NbMoCu6 (P4/mmm), on the lattice of NbMoAl6 by PBEsol+DMFT → max. long-lived d moment (PM state) 2.504 Bohr magnetons, largest instantaneous d-shell moment m_inst 2.973 Bohr magnetons
ZnAlAsSe (R3m), (0001)-plane biaxial strain: -0.5% by DFT (r2SCAN) → a 3.989 Å, lattice parameter c 19.67 Å, density 4.525 g/cm3, average nearest-neighbor distance ⟨dNN⟩ 2.428 Å, shortest Zn–X distance (X in the first shell) 2.421 Å, longest Zn bond length in the first coordination shell 2.479 Å
VGeP (P4/nmm), lattice parameters set to TaGeP values by HISS → near-Fermi-level density of states (DOS, window half-width ≈ 0.2 eV) 0.164 states/eV per atom
SrSbH (R3m) by PET-OMat-S (machine-learned potential) → elastic constant C44 21.07 GPa, ν_VRH 0.278, polycrystalline longitudinal sound velocity 3.260 km s⁻¹, shear sound speed (polycrystalline) 1.808 km s⁻¹, Debye temperature derived from elastic moduli 200.4 K
CuV2O6 (P-1), +0.5% axial strain in the [001] direction by WC → theoretical electronic band gap 0.58 eV
TiTaCu (P4/nmm), at 6 GPa by hybrid DFT (HSE06) → theoretical electronic band gap 0.00 eV
beta-GaS (P63/mmc), -2.25% axial strain in the [0001] direction by rev-vdW-DF2 → energy relative to the unstrained structure 1.574 meV atom⁻¹, uniaxial stress (tension positive) -0.817 GPa
CaCu2SiO4 (I-42m) by DFT (r2SCAN) → conduction-band effective mass 0.41 m0